Q: What does ωB97X-D3(BJ) give for the gas-phase abstraction AlH(CH3)2 + OH → Al(CH3)2 + H2O?
A: The doublet TS entropy relative to isolated reactants (T = 298 K, p = 1 bar) is -141.2 J/(mol K) and the ZPVE term in the enthalpy barrier for the doublet channel with respect to infinitely separated reactants is 9.7 kJ mol⁻¹.

Task: estimate the LAK + Landauer transport result for the L1_2-Al3Sc Σ5(210)[001] STGB with interstitial N (solute coverage 2.68 atoms/nm²) (remark: the same calculation in r2SCAN missed its lab check on pure metals' clean boundaries; may not be converged).
Answer: ΔRA relative to the clean boundary 0.23 fΩ m², ASR (area-specific resistance) 1.79 fΩ m², mean electron reflectivity 50.8 % and G/A (Landauer) 0.2831 ×10¹⁵ S/m²

Task: estimate the r2SCAN ΔSCF on r2SCAN+rVV10 geometries result for a surface N atom (bonded to 3 Ga, and to C of the adsorbate; 0.1 Å above the adsorbate-free surface's top heavy atom) beside reacted InMe3 (split into CH3In (on Ga and N), CH3 (on N) and CH3 (on Ga)) on bare (10-10) face of GaN (surface coverage 1.01 nm⁻²) (remark: its lab check passed, but had no case like this; other products may be lower).
Answer: N 1s binding energy (referenced to the vacuum level of the adsorbate-free surface, calibrated to one measured line) 402.76 eV, N 1s CLS relative to the substrate component 0.97 eV, initial-state contribution to the N 1s core-level shift relative to the substrate peak 0.58 eV and final-state term of ΔEB(N 1s) relative to the substrate peak 0.39 eV

Task: estimate the r2SCAN+rVV10 result for the reaction RuO4 → RuO4 (which only trades O with the surface, and is left with no bond to it) on OH-terminated a-WO3 (4.1 OH/nm²) as a model for tungsten native oxide (1.46 nm² supercell) (remark: this method missed its lab check on barriers; one patch of a glass that a learned potential made; the saddle covers only part of the step; the saddle may be that of another motion).
Answer: activation energy Ea referenced to the adsorbed state 1.18 eV and ΔE‡ relative to the separated reactants 0.49 eV

Task: estimate the transition-state theory on HSE06-D3(BJ)//r2SCAN+rVV10 result for MoO2Cl2 adsorbed on a full inhibitor layer of 1,2,4-triazole (bound by triazole + OH* → C2H2N3* + H2O; 3.4 per nm²) on amorphous SiO2 film surface with an areal OH density of 4.1/nm² (1.45 nm² supercell) (remark: not checked against measurements; one patch of a glass that a learned potential made; the slab has a lower form; with estimated vibrations).
Answer: activation energy for molecular desorption from the Arrhenius equation at 400 °C 1.00 eV, log10 of the molecular desorption rate constant in s⁻¹ at 250 °C 7.6, log10 of the molecular desorption rate constant in s⁻¹ at 400 °C 9.8 and log10 of the molecular desorption rate constant in s⁻¹ at 550 °C 11.2

Q: What does HISS give for hydrogen interstitial near the heterointerface of an amorphous ZrO2 film on amorphous Al2O3 (2.8 Å deep in the amorphous ZrO2 measured from interface #1, number of bonds: 1 to O for charge +1 e, 2 to Zr for charge -1 e) (remark: one site in one model; the H stays a proton, with its electrons on the stack's own atoms; its depth differs with its charge; the same calculation in HSE06 missed its lab check)?
A: The defect effective U parameter centered on charge state 0 is -1.63 eV.

Task: estimate the r2SCAN meta-GGA result for a Ga atom (bonded to 5 O; 2.20 Å from the defect) at an O vacancy (charge +2; the missing O was bonded to 1 In, 1 Ga and 2 Zn; nearest metals Zn at 2.1 Å, Zn at 2.2 Å, Ga at 2.2 Å, In at 2.3 Å and Ga at 2.9 Å) in a-InGaZnO4 (cooling rate 3 K/ps) (remark: such values missed their lab check; a learned potential made the glass).
Answer: ⁷¹Ga NMR quadrupolar coupling parameter C_Q 11.1 MHz and EFG asymmetry parameter η 0.54

Q: What does DFT (PBEsol) give for orthorhombic Pca2_1 Hf0.5Zr0.5O2 doped with Ge on 6.25% of the cation sites, with uncompensated vacancies on 1.56% of the O sites (fully relaxed (zero stress), one Hf15Zr15Ge2O63 SQS realization, single ferroelectric domain, Voigt axes 1 ∥ long lattice vector and 3 ∥ P counted from fluorite) (remark: not checked against measurements)?
A: The elastic modulus C44 is 75 GPa, the elastic modulus C55 is 74 GPa and the elastic modulus C66 is 108 GPa.

Q: What does r2SCAN+rVV10 give for the reaction CF3C2H4SH → C3H4F3S* + H* (by C-H scission) on bare Ru(0001) surface (1.01 nm² supercell)?
A: The dTS(C–H) of the bond cleaved in the reaction is 1.44 Å and the lower bound on the imaginary frequency of the transition state is 909 cm^-1.

Q: What does ωB97X-D3(BJ) give for gaseous GeH3(OtBu)⁺ (doublet, cation of: (tert-butoxy)germane)?
A: The zero-point energy is 4.041 eV.

Task: estimate the r2SCAN-D4/SMD//B3LYP-D4 with no outer waters result for the formation of [Co(C6H4O2)2]²⁻ from [Co(C6H4O2)(H2O)4] and C6H4O2²⁻ with release of 4 H2O in aqueous solution (ligand, in any protonation state: catecholate) (remark: the same calculation in ωB97M-V/SMD missed its lab check; the method's mean absolute error on like measurements is 8.8 log units).
Answer: log K for binding at 25 °C 21.1

Q: What does optB88-vdW//r2SCAN+rVV10 give for the reaction O-H* + SiHCl3 → O-SiHCl2* + HCl on amorphous Si2N2O with 1.7 NH2, 3.4 OH and 3.4 NH per nm² (1.18 nm² cell) (remark: not checked against measurements; its edge-sharing tetrahedra may be unusually reactive; one patch of a glass that a learned potential made; the slab has a lower form)?
A: The reaction energy including product desorption, relative to the separated reactants is -0.63 eV.

Task: estimate the r2SCAN+rVV10 result for zinc-blende-type AlN alloyed with Sc at a cation fraction of 45.8% (0 GPa, Al26Sc22N48 quasirandom supercell, single configuration) (remark: the same calculation in HSE06 missed its lab check).
Answer: calculated E_gap (counting any defect levels) 3.1 eV

Task: estimate the HSE06 ΔSCF on r2SCAN+rVV10 geometries result for a Hf atom (in C3H9HfO3; bonded to 3 O, and to Si of the surface) of the adsorbed product of the step Si-H* + Hf(OMe)4 → Si-Hf(OMe)3* + MeOH on hydrogen-passivated Si(100)-2×1 surface with a single H on every dimer atom (surface coverage 0.85 nm⁻²) (remark: not checked against measurements; the product may have lower forms; less sure, as electrons probably drifted into a level that the hole pulls down; less sure for a transition metal in a compound).
Answer: core-level Hf 4f7/2 binding-energy shift (relative to Hf bonded to 4 O in gaseous Hf(OMe)4) -0.74 eV

Task: estimate the r2SCAN with HSE06 band edges + a polaron self-interaction correction result for an Y substitutional on B in monoclinic Al7BN8 [Cm] (atomically ordered alloy) (remark: the carriers may be the host's own; less sure for a partly filled d or f shell; the host's gap may be too narrow).
Answer: (0/+1) level relative to the valence band maximum 0.14 eV and (0/+1) level's depth below the conduction band minimum 4.95 eV

Q: What does rev-vdW-DF2 with HSE06 band edges give for a Pt substitutional on Cu in cuprite Cu2O (atoms exchanged with reservoirs of the pure elements) (remark: not checked against measurements)?
A: The defect formation energy at mid-gap is 1.07 eV and the equilibrium charge state for a mid-gap Fermi level is 0.00 e.

Q: What does r2SCAN meta-GGA give for an O vacancy holding one H in amorphous In-Ga-Sn-Zn oxide (In:Ga:Sn:Zn = 2:1:1:2) (H attached to both Ga (1.72 Å) and In (2.07 Å), 2.55 Å from the closest O, charge state q = -1) (remark: a learned potential made the glass; this method's wavenumbers just missed their lab check)?
A: The highest harmonic vibrational frequency of H is 1311 cm^-1 and the Bader charge of H is -0.50 e.

Q: What does r2SCAN meta-GGA give for H at an interstitial site in zinc-blende ZnSe (charge +1, C3v symmetry, local vibrational mode: the highest of 2, mainly a stretch of Se-H)?
A: The harmonic vibrational frequency is 2317 cm^-1, the harmonic vibrational frequency (64-site supercell, single k-point) is 2331 cm^-1 and the harmonic frequency with the defect's H replaced by D is 1649 cm^-1.

Q: What does rev-vdW-DF2//r2SCAN+rVV10 give for a neutral C atom on Si's site in biaxially strained H-covered Si(001)-(2×1), ε = −3.0% (2.22 nm² surface cell) (remark: r2SCAN+rVV10 missed its lab check)?
A: The E_seg(9→6), negative = favourable is -0.04 eV.

Task: estimate the r2SCAN meta-GGA result for an O atom (bonded to 2 In and 1 Ga; to 3 In and 1 Ga without the defect; 2.74 Å from the defect) at interstitial H (charge -1; as H on metal; nearest metals Zn at 1.9 Å, In at 1.9 Å, Ga at 2.6 Å, In at 2.8 Å and Zn at 2.8 Å) in a-InGaZnO (In:Ga:Zn = 1:3:2) (remark: not checked against measurements; a learned potential made the glass; usually not the lowest form at this charge; includes a lasting rearrangement of the glass; without the cell's charged background, about 0.2 eV higher per unit of positive charge; with the core hole its sign may differ).
Answer: initial-state contribution to the O 1s binding energy shift from the average over O atoms in the defect-free film 0.17 eV and initial-state chemical shift of the O 1s XPS binding energy from the same atom's defect-free value 0.13 eV

Task: estimate the r2SCAN meta-GGA result for w-GaN:Yb with Yb at 33.3% of cation sites (0 GPa, Ga32Yb16N48 quasirandom supercell, single configuration) (remark: not checked against measurements).
Answer: thickness-mode electromechanical coupling coefficient kt² 10.6 %

Q: What does HISS give for self-trapped holes (a peroxide at charge +2) in amorphous In-Ga-Zn oxide (In:Ga:Zn = 2:3:1) (on atoms within a few Å of an O site at the top of the valence band, originally bonded to Ga at 1.90 Å, Zn at 1.96 Å, In at 2.09 Å, Fermi level at the conduction band minimum, against the perfect film) (remark: a learned potential made the glass; not checked against measurements, and a related check on crystals missed; one site in one model)?
A: The E^f (q = +2) is 4.65 eV.

Q: What does HSE06 hybrid DFT give for Re on Ge's site in diamond-cubic Ge [Fd-3m] (net spin 1 μB at charge 0 and 0 μB at charge -1)?
A: The mass-weighted displacement ΔQ between charge states 0 and -1 is 0.98 amu^½ Å and the largest atom displacement on changing charge state, 0/-1 is 0.04 Å.

Q: What does optB88-vdW//rev-vdW-DF2 give for an adlayer of CH3C on N-terminated ε-TaN(10-11) (1.12 nm² cell) (remark: not checked against measurements)?
A: The adlayer formation energy per adsorbate at 0.9/nm², with gaseous CH4 and H2 as reference states is 0.76 eV, the adlayer formation energy per adsorbate at 3.6/nm², with gaseous CH4 and H2 as reference states is 0.78 eV, the adlayer formation energy per adsorbate at 5.4/nm², with gaseous CH4 and H2 as reference states is 1.45 eV, the adlayer formation energy per adsorbate at 6.3/nm², with gaseous CH4 and H2 as reference states is 1.68 eV and the adlayer formation energy per adsorbate at 7.1/nm², with gaseous CH4 and H2 as reference states is 1.85 eV.

Task: estimate the r2SCAN meta-GGA result for an O atom (bonded to 3 Ga and 1 Zn; 2.75 Å from the defect) at an O vacancy (charge 0; the missing O was bonded to 2 Ga and 2 Zn; nearest metals Ga at 1.5 Å, Ga at 1.7 Å, Zn at 2.5 Å, Zn at 2.6 Å and Ga at 3.3 Å) in amorphous GaZnO_x (Ga/Zn = 5/1) (remark: not checked against measurements; a learned potential made the glass; with the core hole its sign may differ).
Answer: initial-state contribution to the O 1s binding energy shift from the average over O atoms in the defect-free film 0.74 eV and initial-state chemical shift of the O 1s XPS binding energy from the same atom's defect-free value 0.01 eV

Task: estimate the rev-vdW-DF2 result for the reaction Al(N(CH3)2)Cl2* → AlCl2* + N(CH3)2* on Al-terminated Al3Ti(110) (remark: this method missed its lab check).
Answer: forward barrier Ea,fwd, referenced to the adsorbed reactant 0.93 eV and apparent activation energy relative to the gas-phase reactant -1.55 eV

Q: What does B2GP-PLYP-D3(BJ)//ωB97X-D3(BJ) give for gaseous Mo(EtCp)2 (name: bis(ethylcyclopentadienyl)molybdenum) (remark: not checked against measurements)?
A: The electron affinity (vertical) is 0.45 eV, the adiabatic electron affinity (AEA) is 0.79 eV and the VDE (anion) is 0.90 eV.

Task: estimate the PBEsol on rescaled r2SCAN geometries result for a freestanding [110]-oriented nanowire, 1.66 nm in diameter, of cubic NiSi2 [Fm-3m] (wire stoichiometry Ni21Si42, 63 atoms in the 1D unit cell, temperature 300 K, axial current flow) (remark: not checked against measurements).
Answer: Sharvin conductance at a Fermi-level offset of -0.2 eV 15.4 G₀, Sharvin conductance at a Fermi-level offset of -0.1 eV 15.7 G₀, Sharvin conductance at a Fermi-level offset of +0.1 eV 15.0 G₀ and Sharvin conductance at a Fermi-level offset of +0.2 eV 14.8 G₀

Task: estimate the scalar-relativistic PBE0 result for the Ge + Lu system (two neutral atoms in free space) (ΔE = E_pair − ΣE_atom, lowest electronic state identified) (remark: not checked against measurements).
Answer: interatomic potential at 2.4 Å -2.194 eV

Q: What does r2SCAN meta-GGA give for an O atom (bonded to 2 In and 2 Zn at 1.99 to 2.19 Å) in a-InGaZnO (In:Ga:Zn = 5:1:6) (melt-quench model no. 4, without defects) (remark: such values missed their lab check; a learned potential made the glass)?
A: The oxygen-17 quadrupolar coupling C_Q is 2.95 MHz and the EFG asymmetry parameter η is 0.16.

Q: What does r2SCAN on r2SCAN+rVV10 geometries give for intact adsorbed MgCp2 on (0001)-oriented β-Si3N4 with surface concentrations of 6.0 × 10¹⁴ NH2/cm² and 6.0 × 10¹⁴ NH/cm² (surface coverage 0.67 nm⁻²) (remark: partly dissociated, with a bond stretched by over 18%)?
A: The adsorbate-induced vacuum level shift relative to the adsorbate-free surface is 0.95 eV.

Task: estimate the rev-vdW-DF2 result for dissociation of adsorbed Mo(cyclo[C(CH2)CHCHCHCHCH]) into Mo* and cyclo[C(CH2)CHCHCHCHCH]* on Mo(110).
Answer: length of the breaking Mo-C bond in the transition state 2.97 Å, absolute value of the transition-state imaginary frequency, frozen slab 78 cm^-1, net Bader charge on the adsorbate in the activated complex -1.40 e and zero-point energy contribution to the forward activation barrier -0.01 eV